DFT (r2SCAN) predicts that tetragonal Al2WO5 [P4/mmm, tetragonal] has an energy of formation of -2.64 eV per atom.
r2SCAN+rVV10 predicts that monoclinic Ga2Sn2O3 [P2/m, monoclinic] has an energy of formation of -1.36 eV per atom.
r2SCAN+rVV10 predicts that monoclinic ScSbF6 [Pc, monoclinic] has an energy of formation of -3.32 eV per atom.
DFT (r2SCAN) predicts that tetragonal Ta10Ir4Cu [P42/mnm, tetragonal] has an energy of formation of -0.49 eV per atom.
DFT (r2SCAN) gives tetragonal Sc2B3 [I4/mmm, tetragonal] an energy of formation of -0.24 eV per atom.
Experiment gives SiO2 (P3221) a formation enthalpy of -911 kJ/mol (α-quartz, 298 K). DFT (r2SCAN) gives α-quartz SiO2 [P3221, trigonal] an energy of formation of -3.02 eV per atom.
DFT (r2SCAN) gives tetragonal Ti5Mn4 [I4/mmm, tetragonal] an energy of formation of -0.04 eV per atom.
DFT (r2SCAN) predicts that hexagonal Nb3C [P6322, hexagonal] has an energy of formation of -0.32 eV per atom.
DFT (r2SCAN) gives tetragonal ScKr2F7 [P4mm, tetragonal] an energy of formation of -1.67 eV per atom.
DFT (r2SCAN) predicts that triclinic BaCo2SnN2 [P-1, triclinic] has an energy of formation of -0.27 eV per atom.
DFT (r2SCAN) predicts that tetragonal CaNi4P2 [P42/mnm, tetragonal] has an energy of formation of -0.72 eV per atom.
DFT (r2SCAN) predicts that triclinic Sc2GeSe5 [P-1, triclinic] has an energy of formation of -1.33 eV per atom.
DFT (r2SCAN) gives Ba2GeSiP4 [Pbca] an energy of formation of -0.76 eV per atom.
DFT (r2SCAN) predicts that monoclinic RuSi3 [P21, monoclinic] has an energy of formation of -0.30 eV per atom.
r2SCAN+rVV10 predicts that Mg4MnBi2Te2 [P3m1] has an energy of formation of -0.50 eV per atom.
r2SCAN+rVV10 predicts that BiCuInSe4 [Imma] has an energy of formation of -0.38 eV per atom.